Computed values

Calculations on tetragonal Ti2V7Ag3Cd4 [P4/mmm] with GGA-PBEsol yield a net magnetization of 0.00 μB/atom.
With r²SCAN, we obtain for triclinic Pb3BiNiNb3O13 [P1] a net magnetization of 0.00 μB/atom.
With HSE, we obtain for tetragonal Sr2Mn2BiSbH2 [P4mm] a net magnetization of 0.00 μB/atom.
Calculations on CaTa4O11 [P6322] with HSE yield a net magnetization of 0.00 μB/atom.
Calculations on corundum-type In2O3 [R-3c] with r²SCAN yield a net magnetization of 0.00 μB/atom.
With r²SCAN, we obtain for hexagonal Nb2CN [P63/mmc] a net magnetization of 0.00 μB/atom.
Calculations on rhombohedral MgGe2P2Cl2 [R-3m] with r2SCAN+rVV10 yield a net magnetization of 0.00 μB/atom.
Calculations on rhombohedral TlCu3In6SnTe13 [R3] with r2SCAN+rVV10 yield a net magnetization of 0.00 μB/atom.
Calculations on trigonal MoBS [P-3m1] with r²SCAN yield a net magnetization of 0.00 μB/atom.
With r²SCAN, we obtain for cubic CaSc7O8 [Fm-3m] a net magnetization of 0.00 μB/atom.
Calculations on tetragonal Ba2Mg3CdAs4 [P-4m2] with HSE06+D3 yield a net magnetization of 0.00 μB/atom.
With r2SCAN+U, we obtain for rhombohedral GeV(BO3)2 [R-3] a net magnetization of 0.00 μB/atom.
Calculations on TaS2 [P63mc] with optB86b-vdW yield a net magnetization of 0.00 μB/atom.
With HSE, we obtain for rhombohedral Cu3Au3Sn4Si6P12 [R3m] a net magnetization of 0.00 μB/atom.
With r2SCAN+rVV10, we obtain for triclinic VW2Se2S2 [P-1] a net magnetization of 0.00 μB/atom.
With r²SCAN, we obtain for tetragonal VMnCo4GaSi [I41md] a net magnetization of 0.88 μB/atom.